DFT results

## zinc blende InAs
r²SCAN + 3- and 4-phonon and isotope scattering results
remark: not checked against measurements; the host's gap nearly or wholly closes in this functional
average scattering rate τ⁻¹ of 0.5 THz phonons at 300 K: 2.7 ns⁻¹
average scattering rate τ⁻¹ of 1 THz phonons at 300 K: 5.0 ns⁻¹
average scattering rate τ⁻¹ of 1.5 THz phonons at 300 K: 29 ns⁻¹
average scattering rate τ⁻¹ of 2 THz phonons at 300 K: 100 ns⁻¹

## SnBr2⁺ formation from gas-phase SnOBr2 (e⁻ + SnOBr2 → SnBr2⁺ + O + 2e⁻)
PBE0-D3(BJ)//ωB97X-D3(BJ) results
remark: not checked against measurements
thermochemical onset at 0 K: 11.66 eV

## reaction [Cu(H2O)6]²⁺ + C7H4O3²⁻ ⇌ [Cu(C7H4O3)(H2O)4] + 2 H2O in aqueous solution, ligand, in any protonation state: salicylate
r²SCAN-D4/SMD//B3LYP-D4 with 12 explicit outer waters results
remark: the same calculation in ωB97M-V/SMD missed its lab check; the method's mean absolute error on like measurements is 1.9 log units
log10 of the stability constant at 25 °C: 15.2

## a free-standing (112) film of 8 cation layers cut from tetragonal (P42/nmc) ZrO2, indexed on a 3.6 × 3.6 × 5.2 Å cell, with 1 H2O taken up on each face per 37 Å² cell
PBEsol on r²SCAN+rVV10 geometries results
remark: not checked against measurements
E_rel of the parent crystal (reference: bulk monoclinic P21/c): 78.7 meV per cation

## F⁻-mediated hydrolysis of the Si–O linkage in the SiO2 model compound Si(OSiH3)2(OH)-OSiH3 under aqueous conditions, 3 extra explicit H2O, [etchant] = 1 M, associative pathway
LC-ωPBE-D3(BJ)/SMD//B3LYP-D4 results
remark: this method missed its lab check; in ωB97M-V/SMD it lies below a neighboring minimum, so is no barrier from that side
free energy of the H-transfer transition state TS3 relative to the isolated reactants at 25 °C: 64.1 kJ mol⁻¹

## indium-doped HfO2 in the polar Pca2_1 phase, In on 12.5% of cation sites with compensating V_O on 3.12% of O sites, cell and ions relaxed to zero stress, single Hf28In4O62 SQS cell, single-domain state, 1 along the long axis, 3 along P measured from the fluorite phase
DFT-PBEsol results
remark: not checked against measurements
piezoelectric charge constant d33: -1.9 pm/V
piezoelectric charge constant d31: -2.9 pm/V
piezoelectric charge constant d32: -1.2 pm/V
piezoelectric charge constant d15: -1.8 pm/V
piezoelectric charge constant d24: 7.8 pm/V
effective piezoelectric coefficient d33,f of a clamped film along c: -3.18 pm/V

## bare Si(100) in the p(2×2) buckled-dimer reconstruction, Al atom (bonded to O and 2 C, and to Si of the surface) of intact adsorbed AlMe2(OiPr), 0.85 nm⁻² coverage
HSE06 ΔSCF on r²SCAN+rVV10 geometries results
remark: not checked against measurements; at best metastable, as a reacted form is lower
Al 2p3/2 XPS chemical shift with respect to Al bound to O and 2 C in gas-phase dimethylaluminium isopropoxide: -1.69 eV

## a-In–Ga–Zn–O with cation ratio In:Ga:Zn = 2:3:1, Ga atom (bonded to 4 O; 3.69 Å from the defect) at an O vacancy holding one H (charge +1; as H on metal; the missing O was bonded to 1 In and 2 Ga; nearest metals Ga at 1.8 Å, In at 2.2 Å, Ga at 2.9 Å, Ga at 3.4 Å and Ga at 3.6 Å)
DFT-r2SCAN results
remark: not checked against measurements; a learned potential made the glass; includes a lasting rearrangement of the glass; without the cell's charged background, about 0.2 eV higher per unit of positive charge; with the core hole its sign may differ
initial-state contribution to the Ga 1s binding energy shift from the average over Ga atoms in the defect-free film: 0.34 eV
Ga 1s binding energy shift without final-state effects, relative to the same atom in the absence of the defect: -0.16 eV

## dried a-SiO2 with strained, exposed Si atoms and 1.4 free OH groups per nm², surface Si atom (bonded to 4 O, and to N of the adsorbate; 1.5 Å below the adsorbate-free surface's top heavy atom) beside intact adsorbed BuNH2, 0.69 nm⁻² coverage
r²SCAN+rVV10 results
remark: one small patch, and a learned potential made the glass; the surface is metastable, as it has a lower form
length of the shortest silicon–oxygen bond: 1.69 Å
Si-O bond length (max): 1.75 Å
substrate–adsorbate bond distance d(Si–N): 1.89 Å

## RhAl (space group Pm-3m), free-standing 2.95 nm thick (110) film, 14 atomic layers
RPBE on rescaled r²SCAN geometries results
density of states at the Fermi level: 0.284 states/(eV atom)

## gas-phase reaction GaMe3 + H2O → GaMe2(OH) + CH4
transition-state theory on ωB97M(2)//PBE0-D3(BJ) results
remark: not checked against measurements; the barrier from the reactants' complex may be much higher
log10 of the pseudo-first-order rate coefficient (s⁻¹) at 200 °C under 100 Pa of the co-reactant: -2.9
log10 of the pseudo-first-order rate coefficient (s⁻¹) at 300 °C under 100 Pa of the co-reactant: -1.9
log10 of the pseudo-first-order rate coefficient (s⁻¹) at 400 °C under 100 Pa of the co-reactant: -1.2

## the gas-phase dissociation SnCl2(OEt) → SnCl(OEt) + Cl
r²SCAN-D4//ωB97X-D3(BJ) results
remark: not checked against measurements
BDE(0 K): 2.01 eV

## clean ruthenium (0001) surface, reaction Ru(tmm)(CO)3 → C7H5O3Ru* + H* (by C-H scission; Ru(tmm)(CO)3 = tricarbonyl(trimethylenemethane)ruthenium) at a full inhibitor layer of bis(dimethylamino)dimethylsilane (bound by SiMe2(NMe2)2 → SiC6H17N2* + ½ H2; 1.9 per nm²), supercell area 1.57 nm², p_gas = 10 Pa
transition-state theory on rev-vdW-DF2//r²SCAN+rVV10 results
remark: not checked against measurements; an unconfirmed saddle; the inhibitors move aside, over an unknown barrier; with estimated vibrations
kB T² d ln k/dT for the reaction from the adsorbed state at 250 °C: 0.92 eV
log10(k/s⁻¹) from the adsorbed state at 250 °C: 3.5
common logarithm of the rate coefficient for the reverse process (per second) at 250 °C: 6.5
log10 of the reactive uptake coefficient at 250 °C: -11.3

## bare (100) face of TiN vs. amorphous Al2O3 with 7.2 OH per nm², initial uptake of bis(ethylbenzene)molybdenum after the inhibitor 3-hexyne (100 Pa; a layer with a one-molecule gap in each cell wherever it stays), precursor gas at 10 Pa
transition-state theory on rev-vdW-DF2//r²SCAN+rVV10 (no better than guessing on published processes) results
remark: this method missed its lab check on sticking probabilities; first steps on ideal surfaces, not a film's selectivity; one patch of a glass that a learned potential made; the limits are for a further step that takes 1 s or no time; the slab has a lower form; this approach missed its lab check on selectivity; uptake on Al2O3 may be too low; uptake on TiN(100) is rough
lower limit of log10(uptake rate on TiN(100) / uptake rate on Al2O3) at 250 °C: 3.9
lower limit of log10(uptake rate on TiN(100) / uptake rate on Al2O3) at 350 °C: -0.5
upper-bound log10 uptake-rate ratio TiN(100)/Al2O3 at 250 °C: 7.3
upper-bound log10 uptake-rate ratio TiN(100)/Al2O3 at 350 °C: 4.5

## baddeleyite-type HfO2, complex formed by a missing O atom and substitutional In on the Hf site, charge -2, spin 1/2, on the O site with 3 Hf at a mean 2.08 Å, about C1 symmetry, nucleus: In with 3 O at 2.17 to 2.36 Å, part of the defect, 3.06 Å from the atom with the most spin
PBEsol on HSE06 geometries results
remark: the sign means little, as η is near 1
CQ(¹¹⁵In): 205 MHz

## gas-phase reaction SiCl(CH3)3 + SiF(OH)(OSiH3)2 → Si(CH3)3(OSiF(OSiH3)2) + HCl, second reactant: a molecular model of a silanol beside a fluoride; surface modeled: silica
transition-state theory with Eckart tunneling on r²SCAN-D4//ωB97X-D3(BJ) results
remark: not checked against measurements
log10 k at 100 °C (high-pressure limit, k in cm³ molecule⁻¹ s⁻¹): -31.9
log10 k at 200 °C (high-pressure limit, k in cm³ molecule⁻¹ s⁻¹): -28.7
log10 k at 300 °C (high-pressure limit, k in cm³ molecule⁻¹ s⁻¹): -26.6
log10 k at 400 °C (high-pressure limit, k in cm³ molecule⁻¹ s⁻¹): -25.1

## gaseous AsH⁺, doublet, cation of: arsenic monohydride
ωB97X-D3(BJ) results
stockholder (Hirshfeld) charge on As: 0.93 e
stockholder (Hirshfeld) charge on H: 0.07 e
Hirshfeld atomic spin population of arsenic: 0.98
Hirshfeld atomic spin population of hydrogen: 0.02

## Cl at the Σ5 (210)[001] symmetric tilt grain boundary in fcc Rh, one solute atom per 0.81 nm²
RPBE results
remark: the same calculation in r2SCAN missed its lab check
E_seg,min (from a bulk Rh substitutional site, negative if bound): -1.45 eV

## Pt2Ga (space group Pmma), r2SCAN structure, axes b < c < a
DFT-PBEsol results
G/A (ballistic) across (001): 0.0980 ×10¹⁵ S/m²
G/A (ballistic) across (100): 0.123 ×10¹⁵ S/m²
G/A (ballistic) across (010): 0.154 ×10¹⁵ S/m²
G/A (ballistic) across (110): 0.156 ×10¹⁵ S/m²
G/A (ballistic) across (101): 0.105 ×10¹⁵ S/m²
G/A (ballistic) across (011): 0.146 ×10¹⁵ S/m²

## Fe_W+V_Se defect complex in free-standing 2H-WSe2 single layer
DFT-HSE06 results
stable charge state at midgap Fermi level: 0.00 e
maximum stable charge state: 1 e
q_min (stable charge states): -1 e

## nitrogen outdiffusion at the iridium (111) surface, absorbed N (up to 2.15 Å deep) to adsorbed, each in its lowest-energy site, 1.7 atoms/nm²
BEEF-vdW on rescaled rev-vdW-DF2 geometries results
zero-point-exclusive overall barrier height: 0.11 eV

## gaseous Ta(NEt)I3⁻, doublet, anion of: (ethylimido)triiodotantalum
ωB97X-D3(BJ) results
lowest Hirshfeld spin population on a single I atom: 0.03
maximum Hirshfeld Nα − Nβ on one I atom: 0.10

## formation of [TeO(C2H3O2)(OH)4]⁻ and H2O from [TeO(OH)5]⁻ and C2H4O2 in aqueous media, ligand, in any protonation state: acetate
ωB97M-V/SMD//B3LYP-D4 with 12 explicit outer waters results
remark: not checked against measurements, and ωB97M-V/SMD's mean absolute error on binding constants is 1.8 log units
log K value for the reaction at 25 °C: -0.7
ΔrG⦵(25 °C): 4.1 kJ mol⁻¹

## a-In–Ga–Zn–O with cation ratio In:Ga:Zn = 1:3:2, O atom (bonded to 2 Ga and 2 Zn; to 2 Ga and 1 Zn without the defect; 2.86 Å from the defect) at an O vacancy (charge 0; the missing O was bonded to 1 In, 1 Ga and 2 Zn; nearest metals Ga at 1.4 Å, Zn at 1.4 Å, In at 2.5 Å, Zn at 2.7 Å and Zn at 3.4 Å)
HSE06 on r²SCAN geometries results
remark: such values missed their lab check; a learned potential made the glass
C_Q (e²qQ/h) of ¹⁷O: 4.37 MHz